DFT results

r2SCAN meta-GGA predicts that orthorhombic GaO6Sc3 (Cmc21) (T = 600 K) has a lattice thermal conductivity (a) of 2.8 W/(m K), a lattice thermal conductivity (b) of 2.1 W/(m K) and a lattice thermal conductivity (c) of 3.1 W/(m K).
r2SCAN meta-GGA gives orthorhombic GdLiO2 (Pnma) (T = 300 K) a lattice thermal conductivity (a) of 5.1 W/(m K), a lattice thermal conductivity (b) of 5.1 W/(m K) and a lattice thermal conductivity (c) of 3.8 W/(m K).
r²SCAN+rVV10 predicts that orthorhombic Ba2HfS5Zn (Cmc21) (T = 600 K) has a lattice thermal conductivity of 0.95 W/(m K), an isotopically pure lattice thermal conductivity of 0.95 W/(m K), a lattice thermal conductivity in 100 nm grains of 0.80 W/(m K), a lattice thermal diffusivity of 0.58 mm²/s, an isochoric heat capacity of 1.65 MJ/(m³ K) and a heat capacity weighted anharmonic linewidth percent of frequency of 7.1.
r2SCAN meta-GGA predicts that orthorhombic CrS3Y (Pnma) (T = 600 K) has a lattice thermal conductivity (a) of 1.8 W/(m K), a lattice thermal conductivity (b) of 1.4 W/(m K) and a lattice thermal conductivity (c) of 1.3 W/(m K).
r2SCAN meta-GGA predicts that Al2WO6 (P42/mnm) (at 600 K) has a lattice thermal conductivity of 6.3 W/(m K), an isotopically pure lattice thermal conductivity of 6.3 W/(m K), a lattice thermal conductivity in 100 nm grains of 4.8 W/(m K), a lattice thermal diffusivity of 1.6 mm²/s, an isochoric heat capacity of 3.86 MJ/(m³ K) and a heat capacity weighted anharmonic linewidth percent of frequency of 3.5.
r2SCAN meta-GGA predicts that tetragonal Au2CaO4 (I41/a) (T = 600 K) has a lattice thermal conductivity (a) of 5.2 W/(m K), a lattice thermal conductivity (b) of 5.2 W/(m K) and a lattice thermal conductivity (c) of 5.8 W/(m K).
r2SCAN meta-GGA predicts that monoclinic Na2O6Pt2Zn (C2/m) (T = 600 K) has a lattice thermal conductivity (a) of 5.4 W/(m K), a lattice thermal conductivity (b) of 4.8 W/(m K) and a lattice thermal conductivity (c) of 1.6 W/(m K).
r2SCAN meta-GGA predicts that tetragonal Cu2LiS4Sb (I-42m) (T = 300 K) has a lattice thermal conductivity (a) of 4.7 W/(m K), a lattice thermal conductivity (b) of 4.7 W/(m K) and a lattice thermal conductivity (c) of 4.9 W/(m K).
r2SCAN meta-GGA predicts that orthorhombic BGaMg2O5 (Pbam) (T = 300 K) has a lattice thermal conductivity (a) of 8.1 W/(m K), a lattice thermal conductivity (b) of 7.8 W/(m K) and a lattice thermal conductivity (c) of 19 W/(m K).
r2SCAN meta-GGA gives BeGeAsP (I212121) (at 600 K) a lattice thermal conductivity of 21 W/(m K), an isotopically pure lattice thermal conductivity of 22 W/(m K), a lattice thermal conductivity in 100 nm grains of 8.3 W/(m K), a lattice thermal diffusivity of 9.8 mm²/s, an isochoric heat capacity of 2.11 MJ/(m³ K) and a heat capacity weighted anharmonic linewidth percent of frequency of 0.78.
r2SCAN meta-GGA gives monoclinic Cl3O7Pr3Si2 (P21) (T = 300 K) a lattice thermal conductivity of 1.4 W/(m K), an isotopically pure lattice thermal conductivity of 1.4 W/(m K), a lattice thermal conductivity in 100 nm grains of 1.2 W/(m K), a lattice thermal diffusivity of 0.73 mm²/s, an isochoric heat capacity of 1.97 MJ/(m³ K) and a heat capacity weighted anharmonic linewidth percent of frequency of 2.8.
r²SCAN+rVV10 gives hexagonal AuGeLa3Se7 (P63) (T = 600 K) a lattice thermal conductivity of 0.83 W/(m K), an isotopically pure lattice thermal conductivity of 0.83 W/(m K), a lattice thermal conductivity in 100 nm grains of 0.68 W/(m K), a lattice thermal diffusivity of 0.52 mm²/s, an isochoric heat capacity of 1.58 MJ/(m³ K) and a heat capacity weighted anharmonic linewidth percent of frequency of 3.4.